Simulation summary

monoclinic Ba5B4O10F2 (C2/c, no. 15) was studied in DFT-HSE06, where its computed energy gap equals 6.34 eV.
Within DFT-r2SCAN, UCuGe (P-6m2) is found to have a Cu–Ge nearest-neighbor distance of 2.41 Å and a U–Ge nearest-neighbor distance of 3.12 Å.
monoclinic NaInTeS (Cc, no. 9) was studied in r2SCAN+rVV10, where its electron eff. mass (2° off the (100) normal) equals 0.28 mₑ and its electron effective mass perpendicular to that direction equals 0.25 mₑ.
Within DFT-r2SCAN, CsDy(SeO4)2 (P-3) (remark: 4f levels left out) is found to have a formation energy relative to the convex hull of 0.0 meV atom⁻¹ and a ρ of 4.19 g cm⁻³.
Within DFT-r2SCAN, Au2PbP2 (Cmcm) is found to have a stiffness matrix element C44 of 20.2 GPa, a stiffness matrix element C55 of 17.1 GPa and a stiffness matrix element C66 of 16.3 GPa.
Within DFT-r2SCAN, orthorhombic Sc2Co4Ga3 (Cmce, no. 64) is found to have a principal EFG component V_zz at the Sc site of 2.55 ×10²¹ V/m², an EFG asymmetry (Sc) of 0.15, a modulus of the scandium nuclear quadrupole coupling e²Qq/h of 13.6 MHz and a highest NQR transition frequency for Sc of 2.90 MHz.
TlFe3(SO4)2(OH)6 (R-3m) was studied in r2SCAN+U, where its in-plane electron effective mass m*_ab equals 3.5 mₑ.
Within r2SCAN+rVV10 shifted to the HSE06 gap, orthorhombic SiSF2 (Pnna, no. 52) is found to have a real part of the refractive index for E ∥ a at 589 nm of 1.73, a refractive index at 589 nm for light polarized along b of 1.73 and an index of refraction along c at a wavelength of 589 nm of 1.62.
Within r2SCAN+rVV10, monoclinic TiNb2Se6 (C2/m, no. 12) is found to have an unscreened free-electron (Drude) plasma energy of 3.38 eV, a lowest bare plasma energy over all polarisations of 1.47 eV, an energy of the lowest plasmon mode of 20.41 eV, a solar absorptance of an opaque sample of 57 %, a luminous transmittance of a 10 nm thick film of 60 % and a hyperbolic window width of 0.16 eV.
rhombohedral SnSiO3 (R-3, no. 148) was studied in r2SCAN+rVV10 shifted to the HSE06 gap, where its refractive index for 589 nm light polarised normal to the c axis equals 2.17 and its index of refraction along c at a wavelength of 589 nm equals 2.07.
Within DFT-r2SCAN, Y6P5Se (C2/m) (remark: metallic, and in good metals electrons carry most of the heat) is found to have a K/G of 1.40, a longitudinal sound velocity of 6.18 km/s, a shear sound velocity of 3.73 km/s, a Debye-averaged speed of sound of 4.13 km/s, a θ_D of 432 K and a minimal lattice thermal conductivity (k_min) of 0.94 W m⁻¹ K⁻¹.
Within DFT-r2SCAN, tetragonal ordered Sr0.8Ca0.2Au (P4/mmm, no. 123) is found to have a stiffness matrix element C11 of 71.3 GPa, a stiffness matrix element C12 of 31.7 GPa, a stiffness matrix element C13 of 32.1 GPa, a stiffness matrix element C33 of 75.6 GPa, a stiffness matrix element C44 of 19.4 GPa and a stiffness matrix element C66 of 19.5 GPa.